Computed values

LiCo6P4 [P-6m2] | DFT-PBEsol | formation enthalpy -0.75 eV per atom